DFT results

Within r²SCAN+rVV10 shifted to the HSE06 gap, In2SbP [I-42d] is found to have a refractive index at 589 nm (across c) of 4.15 and a refractive index at 589 nm (along c) of 4.23.
Within r²SCAN shifted to the HSE06 gap, Ag2GeSiS4 [Pmn21] is found to have a refractive index at 589 nm (along a) of 3.20, a refractive index at 589 nm (along b) of 2.59 and a refractive index at 589 nm (along c) of 2.73.
Within r²SCAN+rVV10 shifted to the HSE06 gap, Rb3Sc3HfSe8 [R-3m] is found to have a refractive index at 589 nm (across c) of 2.84 and a refractive index at 589 nm (along c) of 2.45.
Within r²SCAN shifted to the HSE06 gap, Ba2BiTcO6 [I4/m] is found to have a refractive index at 589 nm (across c) of 2.80 and a refractive index at 589 nm (along c) of 2.74.